First-principles data

Calculations on a surface Ag atom (bonded to H and 9 Ag, and to N of the adsorbate; 0.1 Å above the adsorbate-free surface's top heavy atom) beside the adsorbed product of the step N2H4 → NHNH2* + H* (N2H4 dissociates at a bond to H) on clean Ag(111) (adsorbate coverage of 0.87 per nm²) with r²SCAN+rVV10 (remark: the product may have lower forms) yield an Ag–H bond length of 1.99 Å, a shortest Ag-Ag bond distance of 2.83 Å, a maximum bond distance r_max(Ag–Ag) of 3.09 Å and an Ag–N(ads) bond length of 2.27 Å.